* GaN(0001) 2×2 (N adatoms, H-covered), reaction CH3(g) + H* → CH4(g) (abstraction by a radical) at a surface N adatom, periodic surface cell, 1.05 nm²: rev-vdW-DF2//r2SCAN+rVV10 (remark: not checked against measurements; an electron probably moves on adsorption; the surface has already gained unpaired spins) adsorption energy before reaction (negative if bound) -0.90 eV
* interstitial H at the Σ3 (112)[1-10] symmetric tilt grain boundary in L12 Al3Sc, most favorable segregation site, 1 solute per 1.64 nm²: r2SCAN shortest H-Al distance from the solute 1.85 Å, shortest H-Sc distance from the solute 1.94 Å, Bader charge of the H solute -0.89 e, Voronoi volume of the H solute 11.1 Å³
* the reaction Ni(cyclo[CCHCHCHCH])* → Ni* + cyclo[CCHCHCHCH]* on Ni-terminated δ-Ni2Si(100) (axes b < a < c): harmonic transition-state theory on RPBE//rev-vdW-DF2 (remark: the saddle has no imaginary mode on a rigid slab) log10 of the forward rate constant in s⁻¹ (200 °C) 5.5, log10 of the forward rate constant in s⁻¹ (300 °C) 6.7, log10 of the forward rate constant in s⁻¹ (400 °C) 7.6, log10 of the backward rate constant in s⁻¹ (300 °C, per site at unit coverages) 9.4
* monoclinic HfO2, N–Al defect pair (N(O)–Al(Hf)), charge +3, spin 1/2, on the O site with 3 Hf at a mean 2.08 Å, about C1 symmetry, nucleus: Al with 4 O at 1.81 to 1.89 Å and 1 N at 1.92 Å, part of the defect, 1.92 Å from the atom with the most spin: r2SCAN on HSE06 geometries (remark: the isotropic part lacks core polarization) isotropic ²⁷Al hyperfine coupling a 14.8 MHz, axial ²⁷Al hyperfine coupling b (A∥ = a + 2b) 3.74 MHz
* amorphous Al2O3 surface with an OH density of 7.2 nm⁻², reaction SiMe3Cl → SiC3H9* + Cl* (SiMe3Cl = chlorotrimethylsilane), simulation cell cross-section 1.11 nm²: optB88-vdW//r2SCAN+rVV10 (remark: r2SCAN+rVV10 missed its lab check on barriers; one patch of a glass that a learned potential made; the slab has a lower form) activation barrier (from the adsorbed state) 0.79 eV, transition-state energy (relative to the separated reactants) -0.06 eV
* amorphous multicomponent oxide with In, Ga and Zn cations in a mole ratio of 2:1:3, O atom (bonded to 1 In, 1 Ga and 2 Zn at 1.85 to 2.38 Å), pristine structure from quench run 2: HSE06 on r2SCAN geometries (remark: such values missed their lab check; a learned potential made the glass; the sign means little, as η is near 1) quadrupole coupling C_Q of ¹⁷O 3.45 MHz
* Ir(111)/WSi2(110) heterointerface (fcc Ir, C11b WSi2), layers bottom-up, 3:1 surface cells, max. strain 2.3%, close-packed directions parallel: PBEsol (remark: the same calculation in r2SCAN missed its lab check; an idealized interface) work of adhesion (between the lower Ir and the upper WSi2) 5.02 J/m²
* an adlayer of HCOO on Ru(10-11), 0.93 nm² cell: r2SCAN+rVV10//rev-vdW-DF2 mean formation energy per adsorbate (7.6 per nm², against H2O(g), CH4(g) and H2(g)) 0.68 eV, mean formation energy per adsorbate (8.6 per nm², against H2O(g), CH4(g) and H2(g)) 1.05 eV, mean formation energy per adsorbate (10.8 per nm², against H2O(g), CH4(g) and H2(g)) 1.67 eV
* Ru on W's site in amorphous WSi2, mean over sites: RPBE on r2SCAN geometries (remark: not checked against measurements; a learned potential made the glass; sites were chosen for an easy hop of the host's atom) binding energy to a neighbouring W vacancy (positive if they attract) 0.19 eV, barrier to hop into a neighbouring W vacancy 2.00 eV, activation energy of the vacancy hop relative to W's own (barrier difference less binding) -0.55 eV
* initially clean Si(100)-p(2×2) (asymmetric dimers) with 10.2 Cl/nm² added, recoil ejection of SiCl3 from the surface, T = 0 K, supercell area 1.18 nm², one trajectory following a 3.347 eV outward normal recoil of the whole SiCl3 species, with its Si atom 1.03 Å deeper than the topmost atom and 1 Si–Si bond to the surface: r2SCAN molecular dynamics largest displacement in the slab (as the SiCl3 comes clear) 0.33 Å
* the gas-phase dissociative ionization e⁻ + As(CF3) → As⁺ + CF3 + 2 e⁻: r2SCAN-D4//ωB97X-D3(BJ) (remark: not checked against measurements; an atom's spin-orbit lowering may be too small) thermochemical threshold energy at 0 K 12.25 eV
* reaction C5H6* → C5H5* + H* on the Ir(111) surface: r2SCAN+rVV10//rev-vdW-DF2 (remark: not checked against measurements) reaction energy (each species adsorbed separately) -0.46 eV
* indium gallium oxide (amorphous, 2 In per 1 Ga), Ga atom (neighbours O at 1.81, 1.83, 1.85 and 1.88 Å; nearest metal In at 3.20 Å; 3.94 Å from the defect) at an O vacancy (charge +2; the missing O was bonded to 3 In and 1 Ga; nearest metals Ga at 2.1 Å, In at 2.4 Å, In at 2.6 Å, Ga at 3.2 Å and In at 3.3 Å): LAK ΔSCF on r2SCAN geometries (remark: not checked against measurements; a learned potential made the glass; without the cell's charged background, about 0.2 eV higher per unit of positive charge) core-level Ga 2p binding-energy shift (relative to its element's mean in the defect-free film) -0.19 eV
* wurtzite BeO, Zn replacing Be (Zn(Be)), q = -2, n_def = 1 × 10²⁰ cm⁻³, no scattering by free carriers: r2SCAN + T-matrix and Boltzmann transport (remark: this method missed its lab check on dopants that give free carriers; the defect's scattering is probably a little low) lattice thermal conductivity at 300 K (perpendicular to c) 103 W/(m K), lattice thermal conductivity at 300 K (along c) 107 W/(m K)
* a-InGaZnO4 (cooling rate 270 K/ps), O atom (neighbours Ga at 1.78 Å (which has 4 O), Zn at 1.91 Å (4 O), Zn at 2.03 Å (3 O); 2.67 Å from the defect) at an O vacancy holding one H (charge -1; as H on metal; the missing O was bonded to 1 In, 1 Ga and 2 Zn; nearest metals Zn at 1.8 Å, In at 2.0 Å, Ga at 2.2 Å, Zn at 2.3 Å and In at 3.4 Å): LAK on r2SCAN geometries (remark: such values missed their lab check; a learned potential made the glass; it may ionize in a larger cell; metals trap two of the electrons, and in HSE06 such forms are almost never as stable as charge +1; includes a lasting rearrangement of the glass) quadrupole coupling C_Q of ¹⁷O -4.51 MHz, field-gradient asymmetry η 0.58
* H/Cu(110) with 1.4 H atoms nm⁻² adsorbed on the originally clean surface, 0.72 nm^2 surface supercell: r2SCAN+rVV10 number of broken back bonds in the cell 0.0
* a (110) superlattice of perovskite SrTiO3 and SrHfO3, 1 and 1 cation planes in turn, stress-free, space group P21, pseudocubic axes a ≤ b, single domain at 0 K and fixed strain: LDA (remark: the same calculation in r2SCAN+rVV10 missed its lab check; the cell is polar, so this may be a frozen ferroelectric's response; omits the quantum motion that keeps real SrTiO3 non-polar) lowest principal static permittivity 26.0, middle principal static permittivity 39.0, highest principal static permittivity 51.0
* polar o-Hf0.5Zr0.5O2 with 6.25% of the cations replaced by Ga and 1.56% of the O sites left vacant as compensation, ε = -1% (biaxial), (001) film, Hf15Zr15Ga2O63 SQS supercell, uniform P reversal, spacer and polar layers trading places: r2SCAN (remark: the same calculation in r2SCAN+rVV10 missed its lab check; real films switch at far lower fields) intrinsic coercive field from the path's steepest slope (forward) 8.6 MV/cm, intrinsic coercive field from the path's steepest slope (backward) 6.1 MV/cm
* fluorinated (110) face of rutile-phase SnO2 carrying 9.3 fluorine atoms per square nanometer, ligand transfer F* + BCl3 → Cl* + BFCl2, which hands Cl to a top Sn atom (originally bonded to 5 O and 1 F), 1.29 nm^2 surface supercell: HSE06-D3(BJ)//r2SCAN+rVV10 (remark: r2SCAN+rVV10 missed its lab check on barriers; its electronic state is in doubt; sensitive to the slab's thickness) activation barrier (from the adsorbed state) 0.65 eV, transition-state energy (relative to the separated reactants) 0.21 eV, reverse barrier (from the adsorbed products) 1.45 eV, overall barrier (largest rise from any state to a later one, desorption included) 0.65 eV
* gaseous BMe(OH2), name: aqua(methyl)boron: binary-encounter-Bethe (BEB) theory on Hartree-Fock orbitals with an ωB97M-V threshold (remark: not checked against measurements) electron-impact ionization rate coefficient (Maxwellian electrons, kT = 2 eV) 2.2e-16 m³/s, electron-impact ionization rate coefficient (Maxwellian electrons, kT = 3 eV) 1.6e-15 m³/s, electron-impact ionization rate coefficient (Maxwellian electrons, kT = 5 eV) 9.7e-15 m³/s, electron-impact ionization rate coefficient (Maxwellian electrons, kT = 10 eV) 5e-14 m³/s
* defect-free O site near the all-amorphous interface of Al2O3 on InGa3Zn2O8, 3.0 Å into the amorphous Al2O3 from interface 1, total charge +1, reaction: O-H → H on another O, sought towards the channel's middle: HISS (remark: one path at one site in one model; not checked against measurements) forward barrier 0.77 eV, reverse barrier 0.44 eV, reaction energy (final less initial state) 0.33 eV
* monoclinic Hf0.25Zr0.75O2, space group P21/c, doped with calcium (3.12% of cation sites) and containing 1.56% compensating oxygen vacancies, cell and ions relaxed to zero stress, single Zr24Hf7CaO63 SQS cell: r2SCAN (remark: not checked against measurements) mean optical permittivity 4.72
* RuBr3 (space group P63/mcm): r2SCAN+rVV10//rev-vdW-DF2 (remark: not checked against measurements; has imaginary modes; open d shells are described poorly without a U) harmonic free energy of formation at 200 °C (from solid Ru and Br2 gas at 1 bar) -0.329 eV/atom, harmonic free energy of formation at 300 °C (from solid Ru and Br2 gas at 1 bar) -0.269 eV/atom, harmonic free energy of formation at 400 °C (from solid Ru and Br2 gas at 1 bar) -0.210 eV/atom
* V_O in amorphous Ga-Zn-O (Ga:Zn = 1:5 at. ratio): HSE06 (remark: a learned potential made the glass; not checked against measurements) standard deviation over sites of the lowest single-hop barrier (charge +2, the vacancy moves) 0.39 eV
* elementary step SiH2F* + * → SiHF* + H* on Mo(110): RPBE//rev-vdW-DF2 (remark: not checked against measurements) reaction energy (each species adsorbed separately) -0.37 eV
* reaction Ti(N(CH3)2)2* → Ti(CH3NCH2)(N(CH3)2)* + H* on Si-terminated TiSi(210) (axes b < c < a): harmonic transition-state theory on optB88-vdW//rev-vdW-DF2 (remark: the same calculation in rev-vdW-DF2 missed its lab check on barriers; the barrier may be too low, as DFT didn't follow the whole path) log10 of the forward rate constant in s⁻¹ (200 °C) 6.7, log10 of the forward rate constant in s⁻¹ (300 °C) 7.8, log10 of the forward rate constant in s⁻¹ (400 °C) 8.6, log10 of the backward rate constant in s⁻¹ (300 °C, per site at unit coverages) 7.8
* SrTiO3 crystallized in a perovskite lattice, (001) film at +2% biaxial strain, space group Ima2, pseudocubic axes a ≤ b: LDA (remark: the same calculation in r2SCAN+rVV10 missed its lab check; the cell is polar, so this may be a frozen ferroelectric's response; r2SCAN+rVV10 missed a lab check of how strain shifts anatase's soft mode; omits the quantum motion that keeps real SrTiO3 non-polar) soft-mode frequency along a 47 cm-1, soft-mode frequency along b 47 cm-1, soft-mode frequency along c 73 cm-1, soft-mode share of the ionic permittivity along a 0.32, soft-mode share of the ionic permittivity along b 0.32, soft-mode share of the ionic permittivity along c 0.14
* HfZrO4 (space group P-1, #2), Si replacing Zr (Si(Zr)), atomically ordered alloy: DD-RSH-CAM (remark: the carriers may be the host's own; a charge may not be stable) highest stable charge 4 e
* SiHClBrI → SiClBrI + H (gas phase): ωB97M-V//ωB97X-D3(BJ) (remark: not checked against measurements) bond dissociation energy at 0 K 3.73 eV
* dissociative attachment process e + OsCl4 → Cl⁻ + OsCl3 in the gas phase: r2SCAN-D4//ωB97X-D3(BJ) (remark: not checked against measurements; a ground state's spin is unsure) thermochemical threshold energy at 0 K -0.55 eV
* CH3CH2CH3* dissociation to CH3CHCH3* + H* on the TiN(100) surface exposing both N and Ti: rev-vdW-DF2 (remark: not checked against measurements) reaction energy (each species adsorbed separately) 1.07 eV
* an isolated pair of neutral Ti and Kr atoms, lowest electronic state found, the interaction energy over the bare nuclei's repulsion: scalar-relativistic r2SCAN (remark: not checked against measurements; r2SCAN's free Ti atom has a configuration that isn't the lowest in CCSD(T)) screening function (1.5 Å apart) 0.00257, screening function (1.6 Å apart) 0.00189, screening function (1.8 Å apart) 0.00102, screening function (2 Å apart) 0.000522, screening function (2.2 Å apart) 0.000254, screening function (2.4 Å apart) 0.000118